First-principles data

antiparallel bilayer of H-WTe2 on HfS2 in AbC CbC stacking, anion positions in capital letters, lowest plane first, strained to remove the lattice mismatch
functional: rev-vdW-DF2
remark: not checked against measurements; rough, as the gap is nearly or fully closed; sensitive to the choice of valence shells
energy relative to AbC AcA stacking: 85.13 meV per unit cell
interlayer spacing between the facing atomic planes: 3.753 Å